| formula | space group | functional | absolute VBM offset between spin channels [eV] |
|---|---|---|---|
| hafnium(IV) oxide | #137 | a calculation of effective masses (r2SCAN on HSE06's structure, without spin-orbit coupling) | 0.00 |